DFT results

1T-HfS<sub>2</sub>, Sn<sub>S</sub> by r²SCAN+rVV10 (remark: this charge state isn't settled) → distance from the Sn atom to its nearest neighbour, Hf (charge -2) 2.81 Å, displacement of the Sn atom from the lattice site (charge -2) 0.54 Å